Calculated properties

- C_i near the nitrided SiO₂/4H-SiC(11-20) interface, 0.9 Å into a-SiO₂ from interface 2, q = +2: 1 N neighbours, q = -2: 1 H + 1 O + 2 Si neighbours: TASK (remark: one site in one model; the same calculation in HSE06 missed its lab check) effective Hubbard correlation energy U of the defect at charge +1 0.40 eV